Calculated properties

With harmonic transition-state theory on rev-vdW-DF2, we obtain for the reaction Si(CH3)2* → SiCH3* + CH3* on Al/Cu-terminated θ-CuAl2(101) (remark: this method missed its lab check on barriers) a log10 k_fwd (s⁻¹) at 200 °C of 1.5, a log10 k_fwd (s⁻¹) at 300 °C of 3.3, a log10 k_fwd (s⁻¹) at 400 °C of 4.6 and a 300 °C reverse rate constant per site at unit coverages, log10(k/s⁻¹) of 4.0.
With harmonic transition-state theory on optB88-vdW//rev-vdW-DF2, we obtain for the reaction Ti(N(CH3)2)3(Cp)* → Ti(CH3NCH2)(N(CH3)2)2(Cp)* + H* on Si-terminated C54-TiSi2(111) precovered with 13.2 H per nm² (1.82 nm² of surface per periodic cell) (remark: the same calculation in rev-vdW-DF2 missed its lab check on clean surfaces' barriers; the surface itself rearranges; the layer rearranges into a lower form than its reference; the layer has a lower arrangement that the search missed; counts from the reactant's rearranged layer; the top may be too high, as its layer is in a higher form than the reactant's; the search may have missed a lower arrangement of the layer; may include a further rebuilding of the surface; no saddle, and the path may rise further; may be too fast, as any rise to the separated fragments isn't counted) a log10 k_fwd (s⁻¹) at 200 °C of 0.4, a log10 k_fwd (s⁻¹) at 300 °C of 2.3 and a log10 k_fwd (s⁻¹) at 400 °C of 3.7.
Calculations on the reaction cyclo[C(CHCH3)CHCHCHCH]* → cyclo[C(CHCH2)CHCHCHCH]* + H* on Al-terminated NiAl(100) with harmonic transition-state theory on optB88-vdW//rev-vdW-DF2 (remark: the same calculation in rev-vdW-DF2 missed its lab check on barriers; the barrier may be too low, as DFT didn't follow the whole path) yield a log10 k_fwd (s⁻¹) at 200 °C of 5.4, a log10 k_fwd (s⁻¹) at 300 °C of 6.6, a log10 k_fwd (s⁻¹) at 400 °C of 7.4, a 300 °C reverse rate constant per site at unit coverages, log10(k/s⁻¹) of 2.0 and a log10 γ at 300 °C, γ = reaction probability per gas-surface collision of 0.0.
Calculations on H2O* + I* → HI* + OH* on Mo(321) (6.3 I/nm² precoverage) (1.11 nm² of surface per periodic cell) with harmonic transition-state theory on rev-vdW-DF2 (remark: this method missed its lab check on clean surfaces' barriers) yield a log10 of the site-normalized forward rate constant in s⁻¹ at unit coverages, 200 °C of -2.1, a log10 of the site-normalized forward rate constant in s⁻¹ at unit coverages, 300 °C of 0.4 and a log10 of the site-normalized forward rate constant in s⁻¹ at unit coverages, 400 °C of 2.1.
With harmonic transition-state theory on r2SCAN+rVV10//rev-vdW-DF2, we obtain for the fragmentation of adsorbed CH2NCHCH into CHCHN and CH2 adspecies on Al-terminated Ni2Al3(10-11) (remark: the same calculation in rev-vdW-DF2 missed its lab check on barriers) a log10 k_fwd (s⁻¹) at 200 °C of 2.7, a log10 k_fwd (s⁻¹) at 300 °C of 4.6, a log10 k_fwd (s⁻¹) at 400 °C of 6.0 and a 300 °C reverse rate constant per site at unit coverages, log10(k/s⁻¹) of -5.1.
Calculations on the reaction (CH3)2NNH2* → N(CH3)2* + NH2* on Ru(0001) precovered with 1.3 cod per nm² (1.59 nm² cell, cod: 1,5-cyclooctadiene) with harmonic transition-state theory on r2SCAN+rVV10//rev-vdW-DF2 (remark: the same calculation in rev-vdW-DF2 missed its lab check on clean surfaces' barriers; may be too fast, as any rise to the separated fragments isn't counted) yield a log10 k_fwd (s⁻¹) at 200 °C of 9.9, a log10 k_fwd (s⁻¹) at 300 °C of 10.5 and a log10 k_fwd (s⁻¹) at 400 °C of 10.9.
With harmonic transition-state theory on optB88-vdW//rev-vdW-DF2, we obtain for the breakdown of surface-bound CH3CH to adsorbed CH3 and CH fragments on (010)-oriented ScSi (Sc/Si surface termination, unit cell edges c < a < b) (remark: the same calculation in rev-vdW-DF2 missed its lab check on barriers) a log10 k_fwd (s⁻¹) at 200 °C of 3.9, a log10 k_fwd (s⁻¹) at 300 °C of 5.5, a log10 k_fwd (s⁻¹) at 400 °C of 6.6 and a 300 °C reverse rate constant per site at unit coverages, log10(k/s⁻¹) of 0.0.
With harmonic transition-state theory on RPBE//rev-vdW-DF2, we obtain for the surface reaction Ir(acac)(CO)2(ads) → Ir(CO)2(ads) + acac(ads) on Ir(100) (acac: acetylacetonate) (remark: it probably has a faster way to split; only an estimate, as no saddle converged) a log10 k_fwd (s⁻¹) at 200 °C of 8.1, a log10 k_fwd (s⁻¹) at 300 °C of 9.0, a log10 k_fwd (s⁻¹) at 400 °C of 9.7, a 300 °C reverse rate constant per site at unit coverages, log10(k/s⁻¹) of 2.6 and a log10 γ at 300 °C, γ = reaction probability per gas-surface collision of -1.0.
Calculations on the reaction Al(CH3)(Cp)* → Al(CH3)* + (Cp)* on Al/Ir-terminated IrAl(110) with harmonic transition-state theory on optB88-vdW//rev-vdW-DF2 (remark: the same calculation in rev-vdW-DF2 missed its lab check on barriers; an adsorbate's ring lies on the surface, and has nearly left its metal) yield a log10 k_fwd (s⁻¹) at 200 °C of 9.6, a log10 k_fwd (s⁻¹) at 300 °C of 10.3 and a log10 k_fwd (s⁻¹) at 400 °C of 10.7.
With harmonic transition-state theory on rev-vdW-DF2, we obtain for the reaction Ta((CH3)3CN)(N(CH3)2)2(NH2)* + H* → Ta((CH3)3CN)(N(CH3)2)(NH2)* + HN(CH3)2* on N-terminated ε-TaN(10-11) (remark: this method missed its lab check on barriers) a log10 of the site-normalized forward rate constant in s⁻¹ at unit coverages, 200 °C of -6.7, a log10 of the site-normalized forward rate constant in s⁻¹ at unit coverages, 300 °C of -3.1 and a log10 of the site-normalized forward rate constant in s⁻¹ at unit coverages, 400 °C of -0.5.
Calculations on the reaction cyclo[C(O)CCH2CHCHCCHCH]* → cyclo[C(O)CCHCHCHCCHCH]* + H* on Rh(100) with harmonic transition-state theory on RPBE//rev-vdW-DF2 yield a log10 k_fwd (s⁻¹) at 200 °C of 5.6, a log10 k_fwd (s⁻¹) at 300 °C of 6.9, a log10 k_fwd (s⁻¹) at 400 °C of 7.9 and a 300 °C reverse rate constant per site at unit coverages, log10(k/s⁻¹) of 5.5.
With harmonic transition-state theory on optB88-vdW//rev-vdW-DF2, we obtain for the reaction SiH3CH3* → CH3* + SiH3* on Si-terminated CoSi2(111) precovered with 3.6 CO per nm² (1.12 nm² cell) (remark: the same calculation in rev-vdW-DF2 missed its lab check on clean surfaces' barriers) a log10 k_fwd (s⁻¹) at 200 °C of -7.3, a log10 k_fwd (s⁻¹) at 300 °C of -4.0, a log10 k_fwd (s⁻¹) at 400 °C of -1.8, a 300 °C reverse rate constant per site at unit coverages, log10(k/s⁻¹) of -5.7 and a log₁₀ of the reaction probability per gas-surface collision at 300 °C, without blocking by the layer of -15.5.
Calculations on the HCN–H bond-breaking step CH2N* → HCN* + H* on Al-terminated D023-ZrAl3(110) with harmonic transition-state theory on RPBE//rev-vdW-DF2 yield a log10 k_fwd (s⁻¹) at 200 °C of -0.4, a log10 k_fwd (s⁻¹) at 300 °C of 1.9, a log10 k_fwd (s⁻¹) at 400 °C of 3.6 and a 300 °C reverse rate constant per site at unit coverages, log10(k/s⁻¹) of 6.6.
With harmonic transition-state theory on r2SCAN+rVV10//rev-vdW-DF2, we obtain for the elementary step cyclo[C(CH2CH3)(SiI3)CHCHCHCH]* → cyclo[C(CH2CH3)(SiI2)CHCHCHCH]* + I* on NiSi(010) with mixed Ni/Si termination (lattice setting b < a < c) (remark: the same calculation in rev-vdW-DF2 missed its lab check on barriers; the surface itself rearranges; further bonds break past the saddle) a log10 k_fwd (s⁻¹) at 200 °C of 5.9, a log10 k_fwd (s⁻¹) at 300 °C of 7.3, a log10 k_fwd (s⁻¹) at 400 °C of 8.3, a 300 °C reverse rate constant per site at unit coverages, log10(k/s⁻¹) of -12.2 and a log10 γ at 300 °C, γ = reaction probability per gas-surface collision of 0.0.
Calculations on the reaction ZrI4* + SiCl3* → ZrI3* + SiCl3I* on Si-terminated ZrSi2(021) (axes c < a < b) with harmonic transition-state theory on rev-vdW-DF2 (remark: this method missed its lab check on barriers; only an estimate, as no saddle converged) yield a log10 of the site-normalized forward rate constant in s⁻¹ at unit coverages, 200 °C of 3.0, a log10 of the site-normalized forward rate constant in s⁻¹ at unit coverages, 300 °C of 4.6, a log10 of the site-normalized forward rate constant in s⁻¹ at unit coverages, 400 °C of 5.7 and a 300 °C reverse rate constant per site at unit coverages, log10(k/s⁻¹) of 12.0.
With harmonic transition-state theory on RPBE//rev-vdW-DF2, we obtain for the dissociation of adsorbed HCHO into adsorbed CH2 and O on the Hf/N-terminated HfN(100) surface a log10 k_fwd (s⁻¹) at 200 °C of 4.4, a log10 k_fwd (s⁻¹) at 300 °C of 6.0, a log10 k_fwd (s⁻¹) at 400 °C of 7.1, a 300 °C reverse rate constant per site at unit coverages, log10(k/s⁻¹) of 2.6 and a log10 γ at 300 °C, γ = reaction probability per gas-surface collision of 0.0.
Calculations on the reaction HfF4* + Si* → HfF3* + SiF* on Si-terminated HfSi(210) (axes b < c < a) with harmonic transition-state theory on RPBE//rev-vdW-DF2 (remark: the saddle is only one stage's, and another may be higher; the barrier may be too low, as DFT didn't follow the whole path; DFT didn't follow the whole path) yield a log10 of the site-normalized forward rate constant in s⁻¹ at unit coverages, 200 °C of 2.3, a log10 of the site-normalized forward rate constant in s⁻¹ at unit coverages, 300 °C of 4.2, a log10 of the site-normalized forward rate constant in s⁻¹ at unit coverages, 400 °C of 5.5 and a 300 °C reverse rate constant per site at unit coverages, log10(k/s⁻¹) of 11.7.
Calculations on the reaction WOF4* → WOF3* + F* on Si-terminated tetragonal WSi2(112) precovered with 18.5 W per nm² (1.24 nm² cell) with harmonic transition-state theory on rev-vdW-DF2 (remark: this method missed its lab check on clean surfaces' barriers; an adsorbed state may be short-lived; it may split as it lands; the layer is metastable; only an estimate, as no saddle converged; may be too fast, as any rise to the separated fragments isn't counted) yield a log10 k_fwd (s⁻¹) at 200 °C of 12.5, a log10 k_fwd (s⁻¹) at 300 °C of 12.6 and a log10 k_fwd (s⁻¹) at 400 °C of 12.6.
Calculations on the reaction Ru(acac)3* → Ru(acac)2* + acac* on Al-terminated RuAl(100) precovered with 11.2 H per nm² (1.61 nm² cell, acac: acetylacetonate) with harmonic transition-state theory on rev-vdW-DF2 (remark: this method missed its lab check on clean surfaces' barriers; may be too fast, as any rise to the separated fragments isn't counted) yield a log10 k_fwd (s⁻¹) at 200 °C of 6.6, a log10 k_fwd (s⁻¹) at 300 °C of 7.9 and a log10 k_fwd (s⁻¹) at 400 °C of 8.8.
Calculations on the reaction Pt(MeCp)(CH3)3* → Pt(MeCp)(CH3)2* + CH3* on Pt(111) with harmonic transition-state theory on RPBE//rev-vdW-DF2 (remark: only an estimate, as no saddle converged; the reactant is unbound in this method, so this means little) yield a log10 k_fwd (s⁻¹) at 200 °C of 8.4, a log10 k_fwd (s⁻¹) at 300 °C of 9.1 and a log10 k_fwd (s⁻¹) at 400 °C of 9.5.
Calculations on AlI3* + CuI* → AlI4* + Cu* on Al/Cu-terminated η2-CuAl(001) (b < c < a setting) with harmonic transition-state theory on optB88-vdW//rev-vdW-DF2 (remark: the same calculation in rev-vdW-DF2 missed its lab check on barriers; only an estimate, as no saddle converged; further bonds break past the saddle) yield a log10 of the site-normalized forward rate constant in s⁻¹ at unit coverages, 200 °C of 2.0, a log10 of the site-normalized forward rate constant in s⁻¹ at unit coverages, 300 °C of 3.9, a log10 of the site-normalized forward rate constant in s⁻¹ at unit coverages, 400 °C of 5.3 and a 300 °C reverse rate constant per site at unit coverages, log10(k/s⁻¹) of 6.7.